compound; symmetry; functional; remark; electron-phonon coupling constant λ
AgLu₂Mg; Fm3̄m, cubic; r²SCAN; doubtful: two programs disagree under PBEsol; 0.420